## the reaction HCOOH* → HCO* + OH* on Mo(110) precovered with 1.7 C6H6 per nm², 1.75 nm² cell
optB88-vdW//rev-vdW-DF2 results
remark: the same calculation in rev-vdW-DF2 missed its lab check on clean surfaces' barriers; the clean surface's cell may differ in width
energy of the transition state less that on the clean surface, both relative to the gas: -0.11 eV